Calculated properties

DFT (PBE) gives cubic perovskite calcium hafnium oxide (remark: doubtful) a harmonic average of the effective mass of holes over crystal directions of 1.307 m_e.
GFN1-xTB (tight binding) gives monoclinic GeSi2N4 (space group P2_1/m, #11) (-0.5% (100) biaxial strain) an elastic strain energy of 0.588 meV/atom and an average in-plane stress (tensile positive) of -1.596 GPa.
GFN1-xTB (tight binding) gives rhombohedral Al2PAs (space group R3m, #160) (+1.2% (0001) biaxial strain) an elastic strain energy of 2.718 meV/atom and an average in-plane stress (tensile positive) of 1.656 GPa.
MACE-MPA-0 (machine-learned potential) gives Pb2ZrTiO6 (space group P4/mmm) (remark: without LO-TO splitting) a highest phonon wavenumber at q = 0 (without LO–TO splitting) of 716 1/cm.